Simulation summary

Formula & Space group & Case & Theory & Remark & Defect formation energy [eV] \\
\hline
Sr2Pd4GeBi3 & P-4m2 & neutral Bi vacancy (5-fold site), 30-atom cell, from the pure elements & DFT (PBEsol) & - & 1.78 \\
ordered Mo$_{0.5}$W$_{0.5}$O$_3$ & P4mm & F$_\text{i}$[0], relative to the pure elements, supercell of 32 atoms & SCAN & doubtful: it includes the strain energy of another functional's geometry & 0.23 \\
In1 O2 Sc3 & Pmmn & Sc$_\text{i}$[0], relative to the pure elements, supercell of 24 atoms & MS-PBEl & doubtful: it includes the strain energy of another functional's geometry & 3.98 \\
ordered GaP$_{0.25}$As$_{0.75}$ & P$\bar{4}$m2 & Ga$_\text{As}$[0] (site 2 of 2), relative to the pure elements, supercell of 32 atoms & DFT-LDA & doubtful: it includes the strain energy of another functional's geometry & 1.71 \\
Au8 Ca1 Pt4 & C2/m & Au$_\text{Pt}$[0], relative to the pure elements, supercell of 26 atoms & HSE06 hybrid DFT & doubtful: it includes the strain energy of another functional's geometry & 0.09 \\
Mo1 Ta3 & P$\bar{1}$ & V$_\text{Ta}$[0] (site 3 of 3), supercell size: 32 atoms, chemical potential limit: Ta-rich & HSE06 hybrid DFT & doubtful: it includes the strain energy of another functional's geometry & 3.45 \\
PtSe & P42/m & neutral Se-on-Pt antisite (site 1 of 3), 32-atom cell, Se-rich & HSE06 hybrid DFT & doubtful: it includes the strain energy of another functional's geometry & 0.91 \\
ScPdAuZn & F-43m & neutral Au-on-Pd antisite, 32-atom cell, from the pure elements & r2SCAN meta-GGA & - & 0.32 \\
As3 Ga2 In1 & P$\bar{4}$m2 & Ga$_\text{i}$[0], relative to the pure elements, supercell of 24 atoms & PET-OMat-S (machine-learned potential) & - & 1.83 \\
B1 Ga1 In1 P3 & Imm2 & In$_\text{i}$[0], relative to the pure elements, supercell of 30 atoms & DFT (PBEsol) & doubtful: the cell, or its vacuum, may be too small for this result & 1.46 \\
Ba3Cu3Si2 & R-3m & neutral Ba-on-Cu antisite, 32-atom cell, from the pure elements & HSE06 hybrid DFT & doubtful: it includes the strain energy of another functional's geometry & 2.72 \\
Ca1 Ir2 Zn4 & I4/mmm & V$_\text{Ca}$[0], relative to the pure elements, supercell of 28 atoms & DFT (PBEsol) & - & 1.17 \\